Compound & Space group & Case & Functional & Remark & Result \\
\hline
orthorhombic Lu4CS3 & Cmmm & - & TM & - & near-Fermi-level density of states (DOS, window half-width ≈ 0.4 eV) 0.260 states/eV per atom \\
tetragonal palladium rhodium selenide PdRh2Se4 & I4_1/amd & V_Pd^× defect, 28-atom cell & LDA & - & near-Fermi-level density of states (DOS, window half-width ≈ 0.4 eV) 0.568 states/eV per atom \\
hexagonal intermetallic CaPt4Al6 & P-6m2 & Hg_Al defect (5-fold site), 1 in 18 & r²SCAN+SOC & - & near-Fermi-level density of states (DOS, window half-width ≈ 0.4 eV) 0.336 states/eV per atom \\
monoclinic SbP5 & P2_1/m & - & rVV10 & - & near-Fermi-level density of states (DOS, window half-width ≈ 0.4 eV) 0.130 states/eV per atom \\
rhombohedral intermetallic SrRhZnIn & R3m & Ir_Rh defect, 1 in 8 & HISS & - & near-Fermi-level density of states (DOS, window half-width ≈ 0.4 eV) 0.434 states/eV per atom \\
WSnS2Se2 & P-6m2 & - & HSE06+D3(BJ) & - & near-Fermi-level density of states (DOS, window half-width ≈ 0.4 eV) 0.175 states/eV per atom \\
rhombohedral intermetallic Ag2CuAl2 & R3m & Pd_Cu defect, 1 in 7 & r²SCAN+rVV10 & - & near-Fermi-level density of states (DOS, window half-width ≈ 0.4 eV) 0.288 states/eV per atom \\
cubic rhodium indium selenide Rh4InSe8 & F-43m & I_Se defect (3-fold site), 12.5% I & r2SCAN & - & near-Fermi-level density of states (DOS, window half-width ≈ 0.4 eV) 0.220 states/eV per atom \\
monoclinic intermetallic Au4Cu & C2/m & H_i^× defect, 30-atom cell & r²SCAN+SOC & - & near-Fermi-level density of states (DOS, window half-width ≈ 0.4 eV) 0.272 states/eV per atom \\
monoclinic intermetallic YAg7Al5 & C2 & Si_Al defect (next to 6 Ag and 4 Al), 1 in 10 & HSE06 & - & near-Fermi-level density of states (DOS, window half-width ≈ 0.4 eV) 0.241 states/eV per atom \\
monoclinic intermetallic Ca3Rh8In & Cm & V_Ca^× defect (next to 3 Ca, 1 In and 12 Rh), 36-atom cell & BEEF-vdW & - & near-Fermi-level density of states (DOS, window half-width ≈ 0.4 eV) 1.065 states/eV per atom \\
NbSnS2Se2 & P-3m1 & - & r²SCAN+rVV10 & - & near-Fermi-level density of states (DOS, window half-width ≈ 0.4 eV) 0.303 states/eV per atom \\
Ca4CuSe5 & Immm & - & r2SCAN & - & near-Fermi-level density of states (DOS, window half-width ≈ 0.4 eV) 0.412 states/eV per atom \\
monoclinic intermetallic Sc2PdZn5 & P2_1/m & Y_Sc defect (10-fold site), 1 in 8 & HSE06 & - & near-Fermi-level density of states (DOS, window half-width ≈ 0.4 eV) 0.363 states/eV per atom \\
cubic intermetallic Nb6RuAu & Pm-3 & - & vdW-DF3-opt1 & - & near-Fermi-level density of states (DOS, window half-width ≈ 0.4 eV) 0.851 states/eV per atom \\
cubic calcium tantalum carbide CaTa26C27 & Fm-3m & - & GAM & - & near-Fermi-level density of states (DOS, window half-width ≈ 0.4 eV) 0.292 states/eV per atom \\
tetragonal iron aluminum silicide FeAlSi & I4mm & - & r2SCAN & - & near-Fermi-level density of states (DOS, window half-width ≈ 0.4 eV) 0.150 states/eV per atom; spin polarization around the Fermi energy 96.37 %; maximum local spin moment 1.229 Bohr magnetons \\
cubic intermetallic TaRhCu4 & F-43m & Pd_Cu defect, 6.25% Pd & r²SCAN+SOC & - & near-Fermi-level density of states (DOS, window half-width ≈ 0.4 eV) 0.437 states/eV per atom \\
TaW4S8Se2 & P1 & As substituting for Se (site 2 of 2), 1 in 4 & rVV10 & doubtful: the average over energy may be far from the value at the Fermi level itself, and can even change the other way & near-Fermi-level density of states (DOS, window half-width ≈ 0.4 eV) 0.342 states/eV per atom \\
monoclinic Y4SnPTe2 & P2/m & V_Sn^× defect, 32-atom cell & PBEsol & - & near-Fermi-level density of states (DOS, window half-width ≈ 0.4 eV) 0.388 states/eV per atom \\
tetragonal scandium titanium rhodium boride Sc2TiRh5B2 & P4/mbm & Hf_Sc defect, 1 in 8 & r²SCAN+SOC & - & near-Fermi-level density of states (DOS, window half-width ≈ 0.4 eV) 0.295 states/eV per atom \\
tetragonal SrNi2Si2N & I4/mmm & Si_Ni^× defect, 30-atom cell & LDA & - & near-Fermi-level density of states (DOS, window half-width ≈ 0.4 eV) 0.341 states/eV per atom \\
Nb8Al & Fmmm & neutral Nb-on-Al antisite, 36-atom cell & r2SCAN & - & near-Fermi-level density of states (DOS, window half-width ≈ 0.4 eV) 1.086 states/eV per atom \\
tetragonal intermetallic Ti4Pd5Zn & P4/mmm & Li_Pd defect (site 3 of 3), 1 in 20 & r2SCAN & - & near-Fermi-level density of states (DOS, window half-width ≈ 0.4 eV) 0.971 states/eV per atom \\